- Ta₅CuGe₂ (I4/mcm): DFT (r2SCAN) Fermi velocity (RMS average) 3.49 10⁵ m/s, plasma frequency along the a axis 3.36 eV, Drude plasma frequency for E ∥ b 3.36 eV, plasma frequency ω_p along c 3.00 eV
- Cu₄Te₃ (R3̄m): DFT (r2SCAN) Fermi velocity (RMS average) 5.33 10⁵ m/s, plasma frequency along the a axis 4.49 eV, Drude plasma frequency for E ∥ b 4.49 eV, plasma frequency ω_p along c 2.23 eV
- Hf₃Zr₂C₂ (P3m1): DFT (r2SCAN) Fermi velocity (RMS average) 3.23 10⁵ m/s, plasma frequency along the a axis 3.30 eV, Drude plasma frequency for E ∥ b 3.30 eV, plasma frequency ω_p along c 0.96 eV, intermediate-to-minimum plasma frequency ratio 3.5
- ScTiCu₃ (I4mm): DFT (r2SCAN) Fermi velocity (RMS average) 3.41 10⁵ m/s, plasma frequency along the a axis 3.70 eV, Drude plasma frequency for E ∥ b 3.70 eV, plasma frequency ω_p along c 3.30 eV
- TiTa3N4 (Pm-3m): DFT (r2SCAN) Fermi velocity (RMS average) 10.30 10⁵ m/s, plasma frequency along the a axis 10.41 eV, Drude plasma frequency for E ∥ b 10.41 eV, plasma frequency ω_p along c 10.41 eV
- TiP-type HfP: DFT (r2SCAN) Fermi velocity (RMS average) 5.23 10⁵ m/s, plasma frequency along the a axis 3.65 eV, Drude plasma frequency for E ∥ b 3.65 eV, plasma frequency ω_p along c 2.49 eV
- Pd2Ga2Al (P-3m1): DFT (r2SCAN) Fermi velocity (RMS average) 9.52 10⁵ m/s, plasma frequency along the a axis 6.15 eV, Drude plasma frequency for E ∥ b 6.15 eV, plasma frequency ω_p along c 5.20 eV
- KIn2As2 (R-3m): DFT (r2SCAN) Fermi velocity (RMS average) 4.39 10⁵ m/s, plasma frequency along the a axis 2.40 eV, Drude plasma frequency for E ∥ b 2.40 eV, plasma frequency ω_p along c 1.08 eV
- Ru₂CuAl₃ (Cmmm): DFT (r2SCAN) Fermi velocity (RMS average) 5.47 10⁵ m/s
- YMoN₂ (Pnma): DFT (r2SCAN) Fermi velocity (RMS average) 4.83 10⁵ m/s, plasma frequency along the a axis 1.65 eV, Drude plasma frequency for E ∥ b 2.34 eV, plasma frequency ω_p along c 1.71 eV
- HfZn2In (P4/mmm): DFT (r2SCAN) Fermi velocity (RMS average) 7.73 10⁵ m/s, plasma frequency along the a axis 5.01 eV, Drude plasma frequency for E ∥ b 5.01 eV, plasma frequency ω_p along c 5.47 eV
- ScHfTe₃ (P3m1): DFT (r2SCAN) Fermi velocity (RMS average) 5.07 10⁵ m/s, plasma frequency along the a axis 3.53 eV, Drude plasma frequency for E ∥ b 3.53 eV, plasma frequency ω_p along c 0.81 eV
- AlSiC2 (P-4m2): DFT (r2SCAN) Fermi velocity (RMS average) 5.76 10⁵ m/s, plasma frequency along the a axis 5.32 eV, Drude plasma frequency for E ∥ b 5.32 eV, plasma frequency ω_p along c 1.86 eV
- PaRuGe (Pnma): DFT (r2SCAN) Fermi velocity (RMS average) 1.97 10⁵ m/s
- Ba₂C₆(CN₂) (P3̄m1): DFT (r2SCAN) Fermi velocity (RMS average) 8.47 10⁵ m/s, plasma frequency along the a axis 4.60 eV, Drude plasma frequency for E ∥ b 4.60 eV, plasma frequency ω_p along c 0.71 eV, intermediate-to-minimum plasma frequency ratio 6.4
- K₃BaHf₂W₂O₁₂ (P4̄m2): DFT (r2SCAN) Fermi velocity (RMS average) 4.45 10⁵ m/s, plasma frequency along the a axis 2.66 eV, Drude plasma frequency for E ∥ b 2.66 eV, plasma frequency ω_p along c 2.69 eV